Calculations on tetragonal Y2AuO4 [I4/mmm] with WC yield a formation energy from the elements of -2.61 eV/atom.
With DFT-LDA, we obtain for V2SSeTe2 [Cm] (remark: doubtful: it includes the strain energy of another functional's geometry) a formation energy from the elements of -0.56 eV/atom.
With revPBE, we obtain for NaTiNBr [R3m] a formation energy from the elements of -1.12 eV/atom.
With PW91, we obtain for tetragonal Sr2AgInO4 [P4/mmm] a formation energy from the elements of -1.81 eV/atom.